| Formula | Symmetry | System | Theory | Result |
|---|---|---|---|---|
| tetragonal BaPbTi2O6 | P4/mmm, no. 123 | - | DFT (LDA) | volume 12.1 Å³ per atom |
| Al5NP4 | Imm2 | - | GFN1-xTB (tight binding) | shear modulus (Hill average) 37.57 GPa; Young's modulus (Hill average) 95.95 GPa |
| rhombohedral Sc2In3Al2N7 | R3m, no. 160 | +0.5% axial strain in the [0001] direction | DFT-PBEsol | electron effective mass 0.51 electron masses |
| TiTaO4 | P-4m2 | - | DFT (r2SCAN) | density of states within about 0.2 eV of the Fermi level 0.335 states/eV per atom; spin polarisation near the Fermi level 77.48 %; largest spin moment on one atom 0.632 μB |
| NbWReS6 | - | 2D sheet | DFT (r2SCAN) | calculated band gap 1.35 eV |
| Ag2Cl | P-3m1 | - | PBE+D3+SOC | density of states at the Fermi level 0.177 states/eV per atom; mean Fermi velocity 8.555 10⁵ m/s |
| monoclinic AlGaAs2 | Cc, no. 9 | - | GFN1-xTB (tight binding) | volume 22.8 Å³ per atom |
| defect pyrochlore CsW2O6 | - | -4.5% biaxial (001) strain at constant perpendicular cell length | DFT-PBEsol | mean distance to the nearest neighbour 2.027 Å; shortest distance from O to its first shell of neighbours 1.895 Å; longest distance from O to its first shell of neighbours 1.901 Å |